According to DFT-r2SCAN, Y4N2SeS2 [C2/m] has an E$_{form}$ of -2.18 eV per atom.

According to r2SCAN+rVV10, AsSe2 [P21] has a modulus of rigidity of 11 GPa and a Young's modulus E of 28 GPa.